| Formula | Case | Functional | Remark | Result |
|---|---|---|---|---|
| amorphous In-Ga-Zn-O (In:Ga:Zn = 2:3:1) | O atom (bonded to 1 In and 2 Ga; 3.11 Å from the defect) at an O vacancy (charge 0; the missing O was bonded to 2 In and 2 Ga; nearest metals Ga at 1.7 Å, In at 1.9 Å, Ga at 2.6 Å, In at 2.7 Å and Ga at 3.6 Å) | DFT-r2SCAN | such values missed their lab check; a learned potential made the glass | quadrupole coupling C_Q of ¹⁷O 6.11 MHz; field-gradient asymmetry η 0.33 |
| indium gallium oxide (amorphous, 1 In per 2 Ga) | O atom (bonded to 3 Ga; 2.88 Å from the defect) at an O vacancy (charge +2; the missing O was bonded to 1 In and 2 Ga; nearest metals Ga at 2.1 Å, In at 2.1 Å, Ga at 2.2 Å, Ga at 2.6 Å and Ga at 3.4 Å) | LAK on r²SCAN geometries | such values missed their lab check; a learned potential made the glass | quadrupole coupling C_Q of ¹⁷O 4.09 MHz |
| gallium zinc oxide (amorphous, 1 Ga per 1 Zn) | O atom (neighbours Ga at 1.81 Å (which has 4 O), Zn at 1.87 Å (3 O), Zn at 1.93 Å (4 O); 3.08 Å from the defect) at an O vacancy (charge +2; the missing O was bonded to 3 Ga; nearest metals Ga at 1.8 Å, Ga at 2.2 Å, Ga at 2.5 Å, Zn at 2.9 Å and Zn at 3.8 Å) | HSE06 on r²SCAN geometries | such values missed their lab check; a learned potential made the glass; includes a lasting rearrangement of the glass | quadrupole coupling C_Q of ¹⁷O 5.40 MHz; field-gradient asymmetry η 0.67 |
| amorphous In-Ga-Zn-O (In:Ga:Zn = 3:2:1) | O atom (bonded to 1 In and 2 Ga; 2.57 Å from the defect) at an O vacancy holding two H (charge 0; as two H on metals; the missing O was bonded to 3 In and 1 Ga; nearest metals In at 2.1 Å, Ga at 2.2 Å, In at 2.4 Å, In at 2.4 Å and Ga at 3.7 Å) | DFT-r2SCAN | such values missed their lab check; a learned potential made the glass | quadrupole coupling C_Q of ¹⁷O 5.17 MHz; field-gradient asymmetry η 0.70 |
| indium gallium oxide (amorphous, 2 In per 1 Ga) | O atom (bonded to 2 In and 2 Ga; 3.22 Å from the defect) at an O vacancy (charge 0; the missing O was bonded to 2 In and 2 Ga; nearest metals Ga at 1.6 Å, In at 2.1 Å, Ga at 2.2 Å, In at 2.4 Å and Ga at 3.4 Å) | HSE06 on r²SCAN geometries | such values missed their lab check; a learned potential made the glass; the structure isn't a minimum in HSE06; the sign means little, as η is near 1 | quadrupole coupling C_Q of ¹⁷O 2.41 MHz |
| amorphous In-Ga-Zn-O (In:Ga:Zn = 1:4:1) | O atom (bonded to 2 In, 1 Ga and 1 Zn; 3.59 Å from the defect) at interstitial H (charge -1; as a hydroxyl; nearest metals Zn at 2.4 Å, Ga at 2.5 Å, In at 2.6 Å, Zn at 2.7 Å and Zn at 2.7 Å) | DFT-r2SCAN | such values missed their lab check; a learned potential made the glass; it may ionize in a larger cell; metals trap two of the electrons, and in HSE06 such forms are almost never as stable as charge +1 | quadrupole coupling C_Q of ¹⁷O 2.68 MHz; field-gradient asymmetry η 0.67 |
| amorphous In-Ga-Zn-O (In:Ga:Zn = 5:1:6) | O atom (bonded to 3 In and 1 Zn; to 3 In without the defect; 2.72 Å from the defect) at an O vacancy with one H 2.5 Å away (charge -1; as H on metal; the missing O was bonded to 3 In; the metals nearest to the vacant site are In at 1.9 Å, In at 2.2 Å, In at 2.4 Å, In at 2.5 Å and Ga at 3.6 Å) | HSE06 on r²SCAN geometries | such values missed their lab check; a learned potential made the glass; it may ionize in a larger cell; metals trap two of the electrons, and in HSE06 such forms are almost never as stable as charge +1; includes a lasting rearrangement of the glass | quadrupole coupling C_Q of ¹⁷O 1.96 MHz |
| amorphous In-Ga-Zn-O (In:Ga:Zn = 3:1:1) | O atom (bonded to 3 In and 1 Zn; 2.65 Å from the defect) at an O vacancy with one H 2.9 Å away (charge -1; as H on metal; the missing O was bonded to 2 In, 1 Ga and 1 Zn; the metals nearest to the vacant site are Ga at 1.4 Å, In at 2.0 Å, In at 2.2 Å, Zn at 2.4 Å and Ga at 3.2 Å) | HSE06 on r²SCAN geometries | such values missed their lab check; a learned potential made the glass; the structure isn't a minimum in HSE06; it may ionize in a larger cell; metals trap two of the electrons, and in HSE06 such forms are almost never as stable as charge +1 | quadrupole coupling C_Q of ¹⁷O -2.64 MHz |
| In2O3 with an amorphous structure | O atom (bonded to 4 In; 3.24 Å from the defect) at an O vacancy (charge 0; the missing O was bonded to 4 In; nearest metals In at 1.9 Å, In at 2.1 Å, In at 2.3 Å, In at 2.8 Å and In at 3.9 Å) | LAK on r²SCAN geometries | such values missed their lab check; a learned potential made the glass; the structure isn't a minimum in HSE06; it may ionize in a larger cell | quadrupole coupling C_Q of ¹⁷O 2.97 MHz |
| indium zinc oxide (amorphous, 5 In per 1 Zn) | O atom (bonded to 2 In and 2 Zn at 1.97 to 2.27 Å), pristine structure from quench run 3 | r²SCAN with semicore states | such values missed their lab check; a learned potential made the glass | quadrupole coupling C_Q of ¹⁷O -2.57 MHz |
| amorphous In-Ga-Zn-O (In:Ga:Zn = 1:2:1) | O atom (bonded to 3 Ga and 1 Zn at 1.85 to 2.14 Å), pristine structure from quench run 7 | LAK on r²SCAN geometries | such values missed their lab check; a learned potential made the glass | quadrupole coupling C_Q of ¹⁷O -2.21 MHz |
| low-density amorphous structure of InGaZnO4 at 5.24 grams per cubic centimetre | O atom (bonded to 2 In and 2 Zn; 3.10 Å from the defect) at an O vacancy with one H 2.3 Å away (charge +1; as H on metal; the missing O was bonded to 1 In, 1 Ga and 1 Zn; the metals nearest to the vacant site are In at 2.1 Å, Zn at 2.4 Å, Ga at 3.3 Å, In at 3.5 Å and Zn at 3.7 Å) | LAK on r²SCAN geometries | such values missed their lab check; a learned potential made the glass; includes a lasting rearrangement of the glass | quadrupole coupling C_Q of ¹⁷O -2.22 MHz |
| indium zinc oxide (amorphous, 1 In per 2 Zn) | O atom (bonded to 3 In and 1 Zn; 3.77 Å from the defect) at an O vacancy with two H 4.1 and 4.2 Å away (charge 0; as two H on metals; the missing O was bonded to 4 In; the metals nearest to the vacant site are In at 2.3 Å, In at 2.6 Å, In at 2.6 Å, In at 2.8 Å and Zn at 3.0 Å) | DFT-r2SCAN | such values missed their lab check; a learned potential made the glass | quadrupole coupling C_Q of ¹⁷O 2.34 MHz; field-gradient asymmetry η 0.45 |
| amorphous In-Ga-Zn-O (In:Ga:Zn = 1:3:2) | O atom (bonded to 1 In and 2 Ga; 3.78 Å from the defect) at interstitial H (charge -1; as a hydroxyl; nearest metals Zn at 2.3 Å, Zn at 2.4 Å, Ga at 2.6 Å, In at 2.6 Å and In at 3.0 Å) | LAK on r²SCAN geometries | such values missed their lab check; a learned potential made the glass; metals trap two of the electrons, and in HSE06 such forms are almost never as stable as charge +1 | quadrupole coupling C_Q of ¹⁷O 4.60 MHz |
| amorphous In-Zn oxide (In:Zn = 2:1) | O atom (bonded to 4 In; 3.46 Å from the defect) (the lower in coupling of 2 such) at an O vacancy (charge 0; the missing O was bonded to 2 In and 1 Zn; nearest metals In at 1.5 Å, In at 1.9 Å, Zn at 2.1 Å, Zn at 3.6 Å and In at 3.6 Å) | DFT-r2SCAN | such values missed their lab check; a learned potential made the glass; includes a lasting rearrangement of the glass | quadrupole coupling C_Q of ¹⁷O -2.81 MHz; field-gradient asymmetry η 0.47 |
| amorphous In-Ga-Zn oxide (In:Ga:Zn = 4:1:1) | O atom (bonded to 3 In and 1 Zn at 2.13 to 2.23 Å), defect-free, quenched sample 5 | LAK on r²SCAN geometries | such values missed their lab check; a learned potential made the glass | quadrupole coupling C_Q of ¹⁷O -2.33 MHz |
| indium zinc oxide (amorphous, 1 In per 3 Zn) | O atom (bonded to 2 In and 2 Zn; 3.31 Å from the defect) at an O vacancy holding one H (charge -1; as H on metal; the missing O was bonded to 3 In and 1 Zn; nearest metals Zn at 1.8 Å, In at 1.9 Å, Zn at 2.0 Å, In at 2.8 Å and In at 3.7 Å) | LAK on r²SCAN geometries | such values missed their lab check; a learned potential made the glass; it may ionize in a larger cell; metals trap two of the electrons, and in HSE06 such forms are almost never as stable as charge +1; includes a lasting rearrangement of the glass | quadrupole coupling C_Q of ¹⁷O 2.99 MHz |
| indium gallium oxide (amorphous, 1 In per 5 Ga) | O atom (bonded to 1 In and 2 Ga; 2.89 Å from the defect) at an O vacancy holding one H (charge -1; as H on metal; the missing O was bonded to 3 Ga; nearest metals Ga at 1.8 Å, Ga at 1.8 Å, Ga at 2.0 Å, Ga at 3.3 Å and Ga at 3.6 Å) | LAK on r²SCAN geometries | such values missed their lab check; a learned potential made the glass; metals trap two of the electrons, and in HSE06 such forms are almost never as stable as charge +1 | quadrupole coupling C_Q of ¹⁷O 4.30 MHz |
| amorphous Ga2O3 | O atom (bonded to 3 Ga; 3.79 Å from the defect) at interstitial H (charge +1; as a hydroxyl; nearest metals Ga at 2.4 Å, Ga at 2.5 Å, Ga at 2.8 Å, Ga at 3.0 Å and Ga at 3.1 Å) | HSE06 on r²SCAN geometries | such values missed their lab check; a learned potential made the glass; includes a lasting rearrangement of the glass; the sign means little, as η is near 1 | quadrupole coupling C_Q of ¹⁷O 4.80 MHz |
| amorphous Ga-Zn oxide (Ga:Zn = 1:5) | O atom (bonded to 1 Ga and 3 Zn; 3.75 Å from the defect) at interstitial H (charge +1; as a hydroxyl; nearest metals Zn at 2.4 Å, Ga at 2.5 Å, Zn at 2.6 Å, Zn at 2.6 Å and Zn at 2.8 Å) | DFT-r2SCAN | such values missed their lab check; a learned potential made the glass; includes a lasting rearrangement of the glass; the sign means little, as η is near 1 | quadrupole coupling C_Q of ¹⁷O 2.99 MHz; field-gradient asymmetry η 0.95 |
| amorphous In-Ga-Zn-O (In:Ga:Zn = 1:1:2) | O atom (bonded to 2 In, 1 Ga and 1 Zn; to 1 In, 1 Ga and 1 Zn without the defect; 3.80 Å from the defect) at interstitial H (charge -1; as a hydroxyl; nearest metals Zn at 2.4 Å, In at 2.6 Å, In at 2.7 Å, Ga at 2.9 Å and Zn at 2.9 Å) | DFT-r2SCAN | such values missed their lab check; a learned potential made the glass; it may ionize in a larger cell; metals trap two of the electrons, and in HSE06 such forms are almost never as stable as charge +1; includes a lasting rearrangement of the glass | quadrupole coupling C_Q of ¹⁷O 2.90 MHz; field-gradient asymmetry η 0.89 |
| amorphous In-Ga oxide (In:Ga = 3:1) | O atom (neighbours Ga at 1.84 Å (which has 5 O), Ga at 2.01 Å (6 O), In at 2.14 Å (5 O), In at 2.33 Å (5 O); 2.84 Å from the defect) at an O vacancy holding one H (charge +1; as H on metal; the missing O was bonded to 4 In; nearest metals In at 2.2 Å, In at 2.4 Å, In at 2.6 Å, In at 2.7 Å and Ga at 2.9 Å) | HSE06 on r²SCAN geometries | such values missed their lab check; a learned potential made the glass | quadrupole coupling C_Q of ¹⁷O 2.74 MHz; field-gradient asymmetry η 0.32 |
| amorphous In-Ga-Zn-O (In:Ga:Zn = 2:1:3) | O atom (bonded to 1 In, 1 Ga and 2 Zn at 2.04 to 2.13 Å), pristine structure from quench run 6 | LAK on r²SCAN geometries | such values missed their lab check; a learned potential made the glass | quadrupole coupling C_Q of ¹⁷O 2.60 MHz |
| gallium zinc oxide (amorphous, 5 Ga per 1 Zn) | O atom (bonded to 3 Ga; 2.82 Å from the defect) at an O vacancy (charge 0; the missing O was bonded to 3 Ga; nearest metals Ga at 1.5 Å, Ga at 1.7 Å, Ga at 2.4 Å, Ga at 3.1 Å and Ga at 3.4 Å) | HSE06 on r²SCAN geometries | such values missed their lab check; a learned potential made the glass | quadrupole coupling C_Q of ¹⁷O 3.60 MHz |